Relaxed structures from a DFT study of H2 adsorbed on Al-terminated Al3Ti(110) precovered with 8.6 CH3 per nm²

They can include metastable forms and reference structures, such as a clean host or a free molecule. Learned potentials proposed many of the starting structures, and made any amorphous part.

A slab (Al66C12H38Ti18), relaxed in rev-vdW-DF2 with the first 48 atoms held:
134
Lattice="10.842 0 0 -2.7105 12.9145 0 0 0 25" pbc="T T F"
Al 1.355 2.152 6
Al 4.066 2.152 6
Al 6.776 2.152 6
Al 9.487 2.152 6
Al -1.355 6.457 6
Al 1.355 6.457 6
Al 4.066 6.457 6
Al 6.776 6.457 6
Al -1.355 10.762 6
Al 1.355 10.762 6
Al 4.066 10.762 6
Al 6.776 10.762 6
Al 0 0 7.355
Ti 2.711 0 7.355
Al 5.421 0 7.355
Ti 8.132 0 7.355
Ti 0 4.305 7.355
Al 2.71 4.305 7.355
Ti 5.421 4.305 7.355
Al 8.132 4.305 7.355
Al 0 8.61 7.355
Ti 2.711 8.61 7.355
Al 5.421 8.61 7.355
Ti 8.131 8.61 7.355
Al 1.355 2.152 8.71
Al 4.066 2.152 8.71
Al 6.776 2.152 8.71
Al 9.487 2.152 8.71
Al -1.355 6.457 8.71
Al 1.355 6.457 8.71
Al 4.066 6.457 8.71
Al 6.776 6.457 8.71
Al -1.355 10.762 8.71
Al 1.355 10.762 8.71
Al 4.066 10.762 8.71
Al 6.776 10.762 8.71
Ti 0 0 10.066
Al 2.711 0 10.066
Ti 5.421 0 10.066
Al 8.132 0 10.066
Al 0 4.305 10.066
Ti 2.71 4.305 10.066
Al 5.421 4.305 10.066
Ti 8.132 4.305 10.066
Ti 0 8.61 10.066
Al 2.711 8.61 10.066
Ti 5.421 8.61 10.066
Al 8.131 8.61 10.066
Al 1.35 2.139 11.433
Al 6.734 2.179 11.358
Al 9.443 2.177 11.417
Al -1.343 6.477 11.405
Al 4.068 6.473 11.367
Al 6.758 6.463 11.433
Al -1.342 10.773 11.351
Al 4.052 10.769 11.414
Al 6.786 10.789 11.431
Al 4.065 2.112 11.461
Al 1.398 6.425 11.462
Al 1.339 10.713 11.451
Ti 8.08 0.034 12.698
Ti -0.045 4.296 12.69
Ti 8.166 8.622 12.697
Al 10.749 0.1 12.847
Ti 5.42 4.268 12.828
Ti 2.777 8.549 12.798
Al 5.483 8.701 12.826
Ti -0.088 12.829 12.803
Al 2.706 4.226 12.892
Al 8.139 4.398 12.872
Al 0.063 8.504 12.907
Al 2.631 12.838 12.885
Al 6.732 2.048 13.964
Al 4.071 6.38 13.961
Al -1.359 10.606 13.955
Al 3.963 1.925 14.23
Al 1.259 2.353 14.232
Al 9.477 6.438 14.202
Al 6.771 6.561 14.211
Al 1.398 10.572 14.228
Al 4.099 10.893 14.151
Al 9.415 2.046 14.253
Al 1.292 6.116 14.289
Al 6.807 10.615 14.255
H 2.268 0.069 14.973
H 2.996 8.682 14.997
H 5.677 4.342 15.056
C -1.162 12.159 15.235
C 6.438 3.546 15.289
C 3.755 7.896 15.263
H 4.68 8.418 15.531
H -2.112 12.639 15.495
H 7.37 4.057 15.556
C -1.252 7.117 16.105
C 4.017 11.388 16.109
H -0.733 11.718 16.147
C 4.328 1.471 16.167
C 9.091 1.907 16.245
C 1.388 2.539 16.236
H 6.035 3.067 16.192
C 6.495 6.607 16.219
H 3.34 7.435 16.169
C 1.086 10.215 16.194
H 5.327 1.031 16.301
C 1.614 5.879 16.258
H -0.3 7.634 16.268
H 8.779 7.834 16.288
C 7.06 10.556 16.255
H 3.084 11.925 16.319
H 4.855 12.061 16.338
H 0.115 9.729 16.375
H 3.594 0.721 16.496
H 8.108 1.466 16.468
H 2.278 3.118 16.51
H 2.571 5.375 16.464
H 5.516 6.201 16.513
H 8.027 10.097 16.513
H 0.509 3.095 16.587
H 0.809 5.234 16.637
H 6.561 7.641 16.588
H 1.866 9.534 16.564
H 9.855 1.256 16.697
H 9.146 2.887 16.745
H 7.268 6.02 16.733
H 6.268 9.949 16.718
H 7.021 11.556 16.713
H 1.422 1.576 16.763
H 4.242 2.334 16.843
H 9.513 6.303 16.843
H 1.583 6.818 16.828
H 4.072 10.518 16.779
H 1.131 11.127 16.808
H 4.785 4.662 18.434
H 4.092 4.417 18.59

A slab (Al66C12H38Ti18), relaxed in rev-vdW-DF2 with the first 48 atoms held:
134
Lattice="10.842 0 0 -2.7105 12.9145 0 0 0 25" pbc="T T F"
Al 1.355 2.152 6
Al 4.066 2.152 6
Al 6.776 2.152 6
Al 9.487 2.152 6
Al -1.355 6.457 6
Al 1.355 6.457 6
Al 4.066 6.457 6
Al 6.776 6.457 6
Al -1.355 10.762 6
Al 1.355 10.762 6
Al 4.066 10.762 6
Al 6.776 10.762 6
Al 0 0 7.355
Ti 2.711 0 7.355
Al 5.421 0 7.355
Ti 8.132 0 7.355
Ti 0 4.305 7.355
Al 2.71 4.305 7.355
Ti 5.421 4.305 7.355
Al 8.132 4.305 7.355
Al 0 8.61 7.355
Ti 2.711 8.61 7.355
Al 5.421 8.61 7.355
Ti 8.131 8.61 7.355
Al 1.355 2.152 8.71
Al 4.066 2.152 8.71
Al 6.776 2.152 8.71
Al 9.487 2.152 8.71
Al -1.355 6.457 8.71
Al 1.355 6.457 8.71
Al 4.066 6.457 8.71
Al 6.776 6.457 8.71
Al -1.355 10.762 8.71
Al 1.355 10.762 8.71
Al 4.066 10.762 8.71
Al 6.776 10.762 8.71
Ti 0 0 10.066
Al 2.711 0 10.066
Ti 5.421 0 10.066
Al 8.132 0 10.066
Al 0 4.305 10.066
Ti 2.71 4.305 10.066
Al 5.421 4.305 10.066
Ti 8.132 4.305 10.066
Ti 0 8.61 10.066
Al 2.711 8.61 10.066
Ti 5.421 8.61 10.066
Al 8.131 8.61 10.066
Al 1.35 2.139 11.433
Al 6.734 2.179 11.358
Al 9.443 2.177 11.417
Al -1.344 6.476 11.405
Al 4.068 6.472 11.366
Al 6.758 6.463 11.434
Al -1.343 10.773 11.352
Al 4.051 10.769 11.414
Al 6.785 10.789 11.431
Al 4.065 2.112 11.462
Al 1.398 6.424 11.46
Al 1.339 10.713 11.452
Ti 8.079 0.034 12.697
Ti -0.045 4.296 12.69
Ti 8.165 8.622 12.696
Al 10.748 0.1 12.847
Ti 5.42 4.268 12.828
Ti 2.776 8.549 12.798
Al 5.482 8.701 12.826
Ti -0.089 12.828 12.803
Al 2.705 4.226 12.892
Al 8.139 4.399 12.873
Al 0.063 8.503 12.908
Al 2.63 12.839 12.885
Al 6.731 2.048 13.963
Al 4.073 6.381 13.96
Al -1.36 10.605 13.955
Al 3.962 1.924 14.231
Al 1.259 2.35 14.232
Al 9.477 6.441 14.206
Al 6.772 6.563 14.212
Al 1.398 10.573 14.227
Al 4.098 10.895 14.151
Al 9.415 2.047 14.253
Al 1.293 6.128 14.281
Al 6.806 10.614 14.255
H 2.267 0.067 14.975
H 2.999 8.684 14.996
H 5.675 4.343 15.054
C -1.162 12.156 15.237
C 6.436 3.547 15.288
C 3.758 7.898 15.261
H 4.683 8.42 15.529
H -2.113 12.636 15.496
H 7.369 4.057 15.555
C -1.25 7.099 16.115
C 4.011 11.387 16.109
H -0.734 11.716 16.148
C 4.325 1.473 16.169
C 9.087 1.904 16.244
C 1.382 2.535 16.236
H 6.032 3.068 16.19
C 1.623 5.875 16.247
C 6.492 6.605 16.22
H 3.343 7.437 16.167
C 1.081 10.207 16.191
H 5.324 1.033 16.305
H -0.297 7.613 16.285
H 8.782 7.815 16.307
C 7.056 10.554 16.255
H 3.078 11.924 16.319
H 4.849 12.059 16.341
H 2.581 5.369 16.445
H 0.111 9.719 16.368
H 3.591 0.724 16.498
H 8.103 1.463 16.464
H 2.273 3.112 16.513
H 5.513 6.2 16.512
H 8.022 10.092 16.513
H 0.504 3.092 16.585
H 0.82 5.226 16.624
H 6.559 7.639 16.591
H 1.862 9.525 16.559
H 9.85 1.252 16.695
H 9.141 2.883 16.746
H 7.263 6.017 16.734
H 6.263 9.948 16.718
H 7.02 11.553 16.715
H 1.414 1.572 16.762
H 4.239 2.337 16.843
H 9.514 6.276 16.843
H 1.594 6.809 16.826
H 4.064 10.517 16.779
H 1.124 11.116 16.81
H 4.737 4.683 18.459
H 4.03 4.464 18.588

A slab (Al66C12H38Ti18), relaxed in rev-vdW-DF2 with the first 48 atoms held:
134
Lattice="10.842 0 0 -2.7105 12.9145 0 0 0 25" pbc="T T F"
Al 1.355 2.152 6
Al 4.066 2.152 6
Al 6.776 2.152 6
Al 9.487 2.152 6
Al -1.355 6.457 6
Al 1.355 6.457 6
Al 4.066 6.457 6
Al 6.776 6.457 6
Al -1.355 10.762 6
Al 1.355 10.762 6
Al 4.066 10.762 6
Al 6.776 10.762 6
Al 0 0 7.355
Ti 2.711 0 7.355
Al 5.421 0 7.355
Ti 8.132 0 7.355
Ti 0 4.305 7.355
Al 2.71 4.305 7.355
Ti 5.421 4.305 7.355
Al 8.132 4.305 7.355
Al 0 8.61 7.355
Ti 2.711 8.61 7.355
Al 5.421 8.61 7.355
Ti 8.131 8.61 7.355
Al 1.355 2.152 8.71
Al 4.066 2.152 8.71
Al 6.776 2.152 8.71
Al 9.487 2.152 8.71
Al -1.355 6.457 8.71
Al 1.355 6.457 8.71
Al 4.066 6.457 8.71
Al 6.776 6.457 8.71
Al -1.355 10.762 8.71
Al 1.355 10.762 8.71
Al 4.066 10.762 8.71
Al 6.776 10.762 8.71
Ti 0 0 10.066
Al 2.711 0 10.066
Ti 5.421 0 10.066
Al 8.132 0 10.066
Al 0 4.305 10.066
Ti 2.71 4.305 10.066
Al 5.421 4.305 10.066
Ti 8.132 4.305 10.066
Ti 0 8.61 10.066
Al 2.711 8.61 10.066
Ti 5.421 8.61 10.066
Al 8.131 8.61 10.066
Al 1.349 2.139 11.433
Al 6.734 2.179 11.358
Al 9.443 2.177 11.417
Al -1.344 6.477 11.405
Al 4.068 6.473 11.367
Al 6.757 6.463 11.434
Al -1.342 10.773 11.351
Al 4.051 10.77 11.414
Al 6.785 10.789 11.431
Al 4.064 2.112 11.461
Al 1.398 6.425 11.463
Al 1.339 10.713 11.452
Ti 8.078 0.033 12.697
Ti -0.047 4.298 12.689
Ti 8.165 8.622 12.697
Al 10.747 0.1 12.846
Ti 5.419 4.268 12.827
Ti 2.776 8.55 12.798
Al 5.482 8.701 12.827
Ti -0.09 12.828 12.803
Al 2.705 4.227 12.891
Al 8.138 4.398 12.872
Al 0.063 8.504 12.906
Al 2.629 12.839 12.886
Al 6.73 2.047 13.962
Al 4.07 6.381 13.961
Al -1.36 10.605 13.953
Al 4.098 10.893 14.15
Al 3.961 1.927 14.232
Al 1.257 2.354 14.229
Al 9.476 6.438 14.203
Al 6.769 6.561 14.213
Al 1.397 10.571 14.23
Al 9.413 2.043 14.253
Al 1.291 6.109 14.294
Al 6.807 10.615 14.255
H 2.271 0.074 14.964
H 2.994 8.682 14.997
H 5.678 4.341 15.055
C -1.159 12.163 15.226
C 6.44 3.546 15.288
C 3.754 7.897 15.263
H 4.679 8.42 15.531
H -2.109 12.643 15.49
H 7.373 4.058 15.552
C -1.253 7.124 16.103
C 4.011 11.396 16.105
H -0.728 11.725 16.137
C 4.314 1.49 16.175
C 9.084 1.899 16.243
C 1.371 2.545 16.233
H 6.04 3.067 16.192
C 6.493 6.602 16.222
H 3.338 7.437 16.168
C 1.083 10.221 16.196
H 5.309 1.044 16.32
C 1.613 5.883 16.265
H -0.302 7.644 16.263
H 8.777 7.84 16.283
C 7.055 10.565 16.255
H 3.079 11.937 16.309
H 4.85 12.067 16.334
H 0.111 9.736 16.379
H 3.572 0.75 16.511
H 8.102 1.454 16.462
H 2.261 3.121 16.513
H 2.571 5.38 16.474
H 5.518 6.186 16.519
H 8.024 10.112 16.517
H 0.491 3.103 16.575
H 0.809 5.239 16.648
H 6.549 7.637 16.592
H 1.862 9.539 16.568
H 9.849 1.248 16.696
H 9.134 2.877 16.747
H 7.271 6.023 16.736
H 6.265 9.957 16.721
H 7.011 11.568 16.708
H 1.398 1.582 16.76
H 4.231 2.362 16.84
H 9.514 6.313 16.844
H 1.581 6.825 16.829
H 4.061 10.529 16.78
H 1.128 11.134 16.808
H -1.874 12.163 18.664
H -1.449 12.762 18.823

A slab (Al66C12H38Ti18), relaxed in rev-vdW-DF2 with the first 48 atoms held:
134
Lattice="10.842 0 0 -2.7105 12.9145 0 0 0 25" pbc="T T F"
Al 1.355 2.152 6
Al 4.066 2.152 6
Al 6.776 2.152 6
Al 9.487 2.152 6
Al -1.355 6.457 6
Al 1.355 6.457 6
Al 4.066 6.457 6
Al 6.776 6.457 6
Al -1.355 10.762 6
Al 1.355 10.762 6
Al 4.066 10.762 6
Al 6.776 10.762 6
Al 0 0 7.355
Ti 2.711 0 7.355
Al 5.421 0 7.355
Ti 8.132 0 7.355
Ti 0 4.305 7.355
Al 2.71 4.305 7.355
Ti 5.421 4.305 7.355
Al 8.132 4.305 7.355
Al 0 8.61 7.355
Ti 2.711 8.61 7.355
Al 5.421 8.61 7.355
Ti 8.131 8.61 7.355
Al 1.355 2.152 8.71
Al 4.066 2.152 8.71
Al 6.776 2.152 8.71
Al 9.487 2.152 8.71
Al -1.355 6.457 8.71
Al 1.355 6.457 8.71
Al 4.066 6.457 8.71
Al 6.776 6.457 8.71
Al -1.355 10.762 8.71
Al 1.355 10.762 8.71
Al 4.066 10.762 8.71
Al 6.776 10.762 8.71
Ti 0 0 10.066
Al 2.711 0 10.066
Ti 5.421 0 10.066
Al 8.132 0 10.066
Al 0 4.305 10.066
Ti 2.71 4.305 10.066
Al 5.421 4.305 10.066
Ti 8.132 4.305 10.066
Ti 0 8.61 10.066
Al 2.711 8.61 10.066
Ti 5.421 8.61 10.066
Al 8.131 8.61 10.066
Al 1.349 2.139 11.434
Al 6.734 2.179 11.358
Al 9.443 2.177 11.417
Al -1.343 6.476 11.405
Al 4.068 6.473 11.366
Al 6.758 6.463 11.434
Al -1.342 10.772 11.35
Al 4.052 10.769 11.414
Al 6.786 10.789 11.431
Al 4.064 2.112 11.461
Al 1.398 6.424 11.463
Al 1.339 10.713 11.452
Ti 8.079 0.033 12.697
Ti -0.046 4.297 12.689
Ti 8.166 8.621 12.697
Al 10.748 0.1 12.846
Ti 5.42 4.268 12.827
Ti 2.777 8.549 12.798
Al 5.483 8.701 12.826
Ti -0.089 12.828 12.803
Al 2.706 4.226 12.891
Al 8.139 4.398 12.872
Al 0.064 8.502 12.907
Al 2.629 12.838 12.886
Al 6.731 2.047 13.962
Al 4.071 6.38 13.96
Al -1.359 10.604 13.952
Al 3.962 1.926 14.231
Al 1.258 2.356 14.232
Al 9.477 6.438 14.205
Al 6.77 6.561 14.214
Al 1.398 10.571 14.229
Al 4.099 10.894 14.152
Al 9.414 2.044 14.253
Al 1.292 6.109 14.293
Al 6.807 10.616 14.255
H 2.271 0.076 14.96
H 2.996 8.683 14.995
H 5.678 4.341 15.054
C -1.157 12.162 15.223
C 6.44 3.545 15.288
C 3.756 7.897 15.261
H 4.68 8.419 15.529
H -2.106 12.642 15.489
H 7.372 4.056 15.554
C -1.251 7.11 16.11
C 4.011 11.387 16.11
H -0.722 11.725 16.133
C 4.319 1.482 16.172
C 9.086 1.897 16.244
C 1.376 2.538 16.236
H 6.039 3.067 16.191
C 6.491 6.601 16.222
H 3.34 7.437 16.166
C 1.08 10.213 16.193
H 5.316 1.037 16.313
C 1.62 5.876 16.262
H -0.299 7.628 16.275
H 8.78 7.827 16.296
C 7.06 10.561 16.255
H 3.08 11.926 16.318
H 4.851 12.057 16.342
H 0.107 9.729 16.372
H 3.58 0.738 16.505
H 8.103 1.453 16.463
H 2.266 3.113 16.516
H 2.579 5.374 16.466
H 5.516 6.187 16.518
H 8.028 10.104 16.513
H 0.497 3.095 16.582
H 0.818 5.23 16.645
H 6.55 7.636 16.593
H 1.858 9.528 16.563
H 9.851 1.246 16.695
H 9.138 2.875 16.748
H 7.268 6.02 16.736
H 6.27 9.953 16.72
H 7.019 11.562 16.71
H 1.404 1.574 16.76
H 4.235 2.35 16.842
H 9.515 6.293 16.844
H 1.589 6.816 16.831
H 4.063 10.516 16.779
H 1.126 11.123 16.81
H -1.734 12.08 18.666
H -1.304 12.678 18.815

A slab (Al66C12H38Ti18), relaxed in rev-vdW-DF2 with the first 48 atoms held:
134
Lattice="10.842 0 0 -2.7105 12.9145 0 0 0 25" pbc="T T F"
Al 1.355 2.152 6
Al 4.066 2.152 6
Al 6.776 2.152 6
Al 9.487 2.152 6
Al -1.355 6.457 6
Al 1.355 6.457 6
Al 4.066 6.457 6
Al 6.776 6.457 6
Al -1.355 10.762 6
Al 1.355 10.762 6
Al 4.066 10.762 6
Al 6.776 10.762 6
Al 0 0 7.355
Ti 2.711 0 7.355
Al 5.421 0 7.355
Ti 8.132 0 7.355
Ti 0 4.305 7.355
Al 2.71 4.305 7.355
Ti 5.421 4.305 7.355
Al 8.132 4.305 7.355
Al 0 8.61 7.355
Ti 2.711 8.61 7.355
Al 5.421 8.61 7.355
Ti 8.131 8.61 7.355
Al 1.355 2.152 8.71
Al 4.066 2.152 8.71
Al 6.776 2.152 8.71
Al 9.487 2.152 8.71
Al -1.355 6.457 8.71
Al 1.355 6.457 8.71
Al 4.066 6.457 8.71
Al 6.776 6.457 8.71
Al -1.355 10.762 8.71
Al 1.355 10.762 8.71
Al 4.066 10.762 8.71
Al 6.776 10.762 8.71
Ti 0 0 10.066
Al 2.711 0 10.066
Ti 5.421 0 10.066
Al 8.132 0 10.066
Al 0 4.305 10.066
Ti 2.71 4.305 10.066
Al 5.421 4.305 10.066
Ti 8.132 4.305 10.066
Ti 0 8.61 10.066
Al 2.711 8.61 10.066
Ti 5.421 8.61 10.066
Al 8.131 8.61 10.066
Al 1.349 2.139 11.434
Al 6.734 2.179 11.358
Al 9.443 2.177 11.418
Al -1.343 6.477 11.405
Al 4.068 6.473 11.366
Al 6.758 6.463 11.434
Al -1.342 10.773 11.35
Al 4.052 10.769 11.414
Al 6.786 10.789 11.431
Al 4.064 2.112 11.461
Al 1.398 6.425 11.463
Al 1.339 10.713 11.452
Ti 8.079 0.033 12.697
Ti -0.046 4.297 12.689
Ti 8.166 8.622 12.697
Al 10.748 0.1 12.846
Ti 5.42 4.268 12.827
Ti 2.777 8.549 12.798
Al 5.483 8.701 12.826
Ti -0.089 12.828 12.803
Al 2.706 4.226 12.89
Al 8.139 4.399 12.872
Al 0.064 8.503 12.907
Al 2.63 12.839 12.886
Al 6.732 2.047 13.962
Al 4.071 6.38 13.96
Al -1.359 10.604 13.953
Al 3.962 1.926 14.231
Al 1.258 2.356 14.231
Al 9.477 6.438 14.204
Al 6.77 6.561 14.214
Al 1.398 10.571 14.229
Al 4.099 10.894 14.151
Al 9.415 2.044 14.253
Al 1.292 6.109 14.294
Al 6.808 10.615 14.255
H 2.272 0.075 14.961
H 2.996 8.683 14.995
H 5.679 4.341 15.054
C -1.157 12.162 15.224
C 6.441 3.546 15.288
C 3.756 7.897 15.261
H 4.68 8.419 15.529
H -2.106 12.642 15.49
H 7.373 4.057 15.553
C -1.251 7.113 16.109
C 4.013 11.389 16.109
H -0.723 11.725 16.135
C 4.32 1.482 16.172
C 9.088 1.9 16.244
C 1.378 2.54 16.235
H 6.039 3.067 16.191
C 6.492 6.601 16.222
H 3.339 7.437 16.167
C 1.082 10.214 16.194
H 5.317 1.038 16.313
C 1.619 5.878 16.263
H -0.299 7.631 16.273
H 8.779 7.829 16.294
C 7.059 10.561 16.255
H 3.081 11.928 16.317
H 4.852 12.06 16.34
H 0.11 9.73 16.373
H 3.582 0.738 16.505
H 8.105 1.456 16.464
H 2.268 3.116 16.514
H 2.578 5.375 16.468
H 5.517 6.186 16.518
H 8.028 10.105 16.514
H 0.499 3.096 16.582
H 0.817 5.232 16.646
H 6.549 7.636 16.593
H 1.86 9.531 16.564
H 9.853 1.249 16.696
H 9.139 2.878 16.748
H 7.269 6.021 16.736
H 6.27 9.952 16.72
H 7.017 11.562 16.71
H 1.408 1.576 16.759
H 4.236 2.35 16.842
H 9.515 6.297 16.844
H 1.588 6.818 16.831
H 4.065 10.519 16.779
H 1.128 11.125 16.81
H -1.802 12.122 18.66
H -1.385 12.728 18.816
